1. amorphous Ga2O3, O atom (bonded to 3 Ga; 3.97 Å from the defect) at an O vacancy (charge +2; the missing O was bonded to 4 Ga; nearest metals Ga at 2.1 Å, Ga at 2.2 Å, Ga at 2.3 Å, Ga at 2.5 Å and Ga at 3.4 Å): LAK on r2SCAN geometries (remark: such values missed their lab check; a learned potential made the glass) quadrupole coupling C_Q of ¹⁷O 4.45 MHz
2. germanium (Ge), Ga–P complex ($\mathrm{Ga_{Ge}}$–$\mathrm{P_{Ge}}$), lowest formation energy configuration for each q: HSE06 isotropic principal value of the elastic dipole (positive if it expands the crystal) (charge 0) -1.9 eV
3. the reaction SiH3N(CH3)2* → SiH2N(CH3)2* + H* on Ni/Si-terminated NiSi(111) precovered with 6.9 Cl per nm², 1.16 nm² cell: RPBE//rev-vdW-DF2 (remark: the surface itself rearranges; the layer rearranges into a higher form than its reference, and a lower one may exist) energy of the transition state relative to the gas-phase reactant 1.66 eV
4. β-silicon nitride, vacancy–H complex ($\mathrm{V_{N}}$–$\mathrm{H_{i}}$), 3-coordinate N site, mean N–Si bond length 1.73 Å, spin-only moments 0 μB (charge 0) and 1 μB (charge -1), charge -1 in a higher-lying local minimum: DD-r2SCAN (remark: one charge is never the lowest (negative U); such barriers missed their lab check, and real ones can be far lower) classical capture barrier from the configuration-coordinate curves (electron capture at charge 0) 0.21 eV, Marcus capture barrier (electron capture at charge 0) 0.14 eV